Calculated properties

tetragonal La2MgGe2 (P4/mbm) / r2SCAN / mean interband ε2 from 800 to 2500 nm 14
TiTaS3 (P21/m) / r2SCAN / mean interband ε2 from 800 to 2500 nm 27